crystal; space group; case; theory; remark; electron affinity [eV]
C18H14CuN8; P-1; (010) surface, ending in N over C (out of CH), N, H, H, C, C, H (out of CH), C, C, CNH, H, C and C, from the bulk band edges; r2SCAN+rVV10; -; 4.31
Cu2Nb8O21; C2/m; (110) surface, ending in O over O and CuNb, from the bulk band edges; r²SCAN; -; 4.55
InAuZr; F-43m; (311) slab, terminated by half a layer of Au, with In beneath, from the bulk band edges; HSE06; -; 3.89
Cu2MgSnSe4; I-4; (001) surface, ending in Cu (out of CuSn) over 2 Se, from the bulk band edges; HSE06; -; 5.65
AgGaTeS; I212121; (011) surface, ending in Ag over Te, from the bulk band edges; HSE06; -; 4.03
HfZrO4; P-4m2; (001) surface, ending in O over Zr, from the bulk band edges; HSE06; -; 2.96
alpha-UO4H2; -; (010) slab, OH-terminated, with O beneath, from the bulk band edges; HSE06; -; 3.79
PbTe2; Pa-3; (110) slab, terminated by half a layer of Pb2Te2, with Te beneath, from the bulk band edges; HSE06; -; 3.55
CuInSnSe4; I-4; (100) surface, ending in Se over half a plane of Se and CuInSn, from the bulk band edges; r2SCAN+rVV10; -; 5.23
Ga3Ba3N5; C2/c; (001) slab, terminated by half a layer of Ba, with N beneath, from the bulk band edges; r²SCAN; -; 0.47
AlCl3; C2/m; (110) surface, ending in Cl over Al, from the bulk band edges; r2SCAN+rVV10; -; 3.46
Ga2SnO4; Ama2; (100) surface, ending in O over Ga, from the bulk band edges; r²SCAN; -; 3.09
ordered In0.25Ga1.75O3; P-1; (100) slab, O-terminated, with Ga, O and Ga beneath, from the bulk band edges; r²SCAN; -; 5.55
NaUO5B; Pbcm; (010) slab, O-terminated, with U beneath, from the bulk band edges; HSE06; -; 3.75
SnAl2Te; I-42d; (110) slab, SnAl2Te-terminated, with SnAl2Te beneath, from the bulk band edges; HSE06; -; 3.38
Ba2PdO3; Immm; (110) surface, ending in Ba2PdO2 over O, from the bulk band edges; HSE06; -; 1.52
Sr5Si2N6; C2/c; (11-1) slab, Sr-terminated, with N beneath, from the bulk band edges; r²SCAN; -; 0.15
ScAgBaSe2S; Cmcm; (001) slab, terminated by half a layer of BaAgS, with Se beneath, from the bulk band edges; HSE06; -; 2.58
thortveitite-type Sc2Ge2O7; -; (010) slab, Sc-terminated, with 2 O beneath, from the bulk band edges; r²SCAN; -; 2.29
IrTi3Sr4O12; P4/m; (110) slab, terminated by 2 O, with Ti3IrO4 beneath, from the bulk band edges; r²SCAN; -; 4.97
Sr3CaRhO6; R-3c; (02-21) surface, ending in O over SrCaO (out of SrCaO2) and O, from the bulk band edges; HSE06; -; 2.68
Cu2PO4F; C2/c; (20-1) slab, O-terminated, with F beneath, from the bulk band edges; HSE06; -; 5.76
OsBr4; Pbca; (011) surface, ending in Br (out of OsBr3) over Br (out of OsBr3), OsBr2 (out of OsBr3), Br, OsBr2 (out of OsBr3) and Br, from the bulk band edges; r2SCAN+rVV10; -; 5.86
ordered BaSe0.8S0.2; Immm; (001) slab, terminated by half a layer of BaSe, with BaS beneath, from the bulk band edges; r2SCAN+rVV10; -; 2.37
TbPS4; I4_1/acd; (101) slab, terminated by 3 S, with Tb2S2 beneath, from the bulk band edges; r²SCAN; 4f levels left out; 3.66
EuCl3O12; P6_3/m; (11-20) slab, O-terminated, with 2 O, half a layer of Cl2O2, 2 O, Cl, 2 O and Cl beneath, from the bulk band edges; r²SCAN; -; 8.75
Ce3CI5; P-1; (001) slab, I-terminated, with I and I beneath, from the bulk band edges; r²SCAN; -; 3.87
Ga2MnMgO6; R3; (11-20) slab, O-terminated, with O and O beneath, from the bulk band edges; r2SCAN+U; -; 4.69
AgBO2; Cc; (010) surface, ending in Ag over O, from the bulk band edges; r²SCAN; -; 3.30
NaLiCO3; P1; (011) surface, ending in Li over Li and O, from the bulk band edges; r²SCAN; -; -0.04
Au3F8; P2_1/c; (10-1) slab, F-terminated, with AuF2, F and Au beneath, from the bulk band edges; r2SCAN+rVV10; -; 7.15
Ru3ErBa4O12; Cm; (11-1) slab, BaO-terminated, with BaO3 beneath, from the bulk band edges; r²SCAN; 4f levels left out; 3.07